Computed values

ωB97M-V//ωB97X-D3(BJ) gives gaseous AlCl3(NCMe) (name: (acetonitrile)trichloroaluminium) a proportion of C 2p character in the extra electron's orbital in the optimised anion structure of 38 %, a proportion of N 2p character in the extra electron's orbital in the optimised anion structure of 35 %, a proportion of C 2s character in the extra electron's orbital in the optimised anion structure of 11 %, a proportion of H 1s character in the extra electron's orbital in the optimised anion structure of 5 %, a fraction of the excess-electron orbital not spanned by the occupied free-atom shells at the anion equilibrium geometry of 7 % and a root-mean-square radius of the excess electron's orbital at the optimized anion geometry of 1.7 Å. optB88-vdW//rev-vdW-DF2 gives the surface reaction RuCl2(CO)3(ads) + SiCl3(ads) → RuCl(CO)3(ads) + SiCl4(ads) on the Ru/Si-terminated (110) surface of CsCl-type RuSi (remark: the same calculation in rev-vdW-DF2 missed its lab check; only an estimate, as no saddle converged; further bonds break past the saddle; the top lies below the separated reactants or products) an E_act vs. separately adsorbed reactants of 0.39 eV. r2SCAN+rVV10 predicts that the reaction [C2H5O]* + HfCl4 → Cl* + [C2H5O]HfCl3 at a full inhibitor layer of ethanol (bound by EtOH + OH* → C2H5O* + H2O; 4.1 per nm²), less one molecule per cell, on a-TiO2 slab with 4.1 surface OH per nm² (supercell area of 1.46 nm²) (remark: not checked against measurements; in the adsorbed product the ligand only bridges to the surface; one patch of a glass that a learned potential made) has a final-state energy with products adsorbed, relative to reactants at infinite separation of -1.89 eV. ωB97M-V with measured sublimation enthalpies and rev-vdW-DF2's formation energy of the solid predicts that the reaction 2 TaCl5(g) + 6 [Al(CH3)2Cl]2(g) → Ta2Al(s) + 11 Al(CH3)Cl2(g) + 13 CH3(g) (remark: this method missed its lab check) has a change in enthalpy on reaction, ΔH, at 298 K of 26.35 eV. r2SCAN+rVV10 predicts that the reaction AlEt3 → C6H14Al* + H* (by C-H scission; AlEt3 = triethylaluminium) on bare Mo(110) (1.12 nm² cell) (remark: not checked against measurements) has a ΔE_rxn (separated reactants → adsorbed products, surface annealed) of -3.57 eV. ωB97M-V//r2SCAN+rVV10 predicts that the reaction O-H* + Ru(tmm)(CO)3 → O-Ru(CO)3(tmm·H)* (Ru(tmm)(CO)3 = tricarbonyl(trimethylenemethane)ruthenium) on a-Al2O3 slab with 7.2 surface OH per nm² (supercell area of 1.11 nm²) (remark: r2SCAN+rVV10 missed its lab check on barriers; a lower path may exist; one patch of a glass that a learned potential made; the slab has a lower form) has a surface reaction barrier starting from the adsorbed state of 1.19 eV and a ΔE‡ relative to the separated reactants of 0.39 eV. r2SCAN+rVV10 predicts that tetragonal P42/nmc ZrO2 with Mg substituting 9.38% of the cation sites and charge-compensating vacancies on 4.69% of the O sites (0 GPa, Zr29Mg3O61 quasirandom supercell, single configuration) has an average Bader charge of Mg of 1.77 e, an average Bader charge of Zr of 2.69 e and an average Bader charge of O of -1.37 e. LDA predicts that La-substituted wurtzite GaN (16.7% cation-site substitution) ((0001) film, -1% epitaxial strain, one Ga40La8N48 SQS supercell, single-domain state) (remark: not checked against measurements) has a 33 component of the piezoelectric stress tensor e of 0.90 C m⁻², a 31 component of the piezoelectric stress tensor e of -0.65 C m⁻², a 15 component of the piezoelectric stress tensor e of -0.56 C m⁻² and a thin-film piezoelectric stress constant e31,f (clamped) of -0.99 C m⁻². HSE06 predicts that diffusion of interstitial Au in monoclinic ZrO2 in P21/c (path: the lowest for long-range travel within one plane, charge +3) (remark: a rival form or path lies close; not checked against measurements) has a minimum eigenvalue of ΔPij = Pij(saddle) − ⟨Pij(ground state)⟩, averaged over orientations, P being the elastic dipole tensor (positive for expansion) of 1.8 eV, a middle eigenvalue of ΔP = P_saddle − ⟨P_ground state⟩, with ⟨ ⟩ the average over orientations (positive for lattice expansion) of 17.1 eV and a maximum eigenvalue of the elastic dipole difference P_saddle − ⟨Pgs⟩, with ⟨ ⟩ the average over orientations (positive = expansive) of 39.6 eV. HSE06 on r2SCAN geometries gives a Ga atom (neighbours O at 1.81, 1.84, 1.87 and 1.91 Å; nearest metal Zn at 2.77 Å; 4.71 Å from the defect) at an O vacancy (charge +1; the missing O was bonded to 2 Ga and 1 Zn; nearest metals Zn at 1.9 Å, Ga at 2.1 Å, Ga at 2.3 Å, Ga at 3.5 Å and Zn at 3.8 Å) in amorphous gallium-zinc oxide (2:1 Ga:Zn) (remark: not checked against measurements; a learned potential made the glass; this method's Ga and In couplings were 30 to 70% too small in two measured radicals; the isotropic part lacks core polarization; this form is never the stable one in HSE06) a ⁶⁹Ga isotropic hyperfine coupling constant of 31.8 MHz, a smallest-magnitude principal value of the ⁶⁹Ga hyperfine tensor of 29.7 MHz, a principal ⁶⁹Ga hyperfine coupling constant of intermediate magnitude of 30.1 MHz and a ⁶⁹Ga hyperfine principal value (largest in magnitude) of 35.6 MHz. r2SCAN + T-matrix and Boltzmann transport gives interstitial Si (Si(i)) in zinc-blende InAs (charge +2, defect conc. 1E20 cm-3, w/o free-carrier scattering) (remark: this method missed its lab check on dopants that give free carriers; the defect's scattering is probably a little low; the host's gap nearly or wholly closes in this functional) a lattice thermal conductivity at room temperature with a boundary scattering length of 20 nm of 2.45 W/(m·K), a lattice thermal conductivity at room temperature with a boundary scattering length of 100 nm of 4.78 W/(m·K) and a lattice thermal conductivity at room temperature with a boundary scattering length of 1000 nm of 9.70 W/(m·K). r2SCAN-D4//PBE0-D3(BJ) gives the gas-phase reaction InCl2(SH) → InCl2 + SH (remark: not checked against measurements) a ΔH_diss(298 K) of the bond of 282.2 kJ/mol.